| Crystal | Space group | Case | Method | Remark | Average volume per atom [A^3/atom] |
|---|---|---|---|---|---|
| CH4N2O | P21212 | at 0.5 GPa | rVV10 | doubtful | 8 |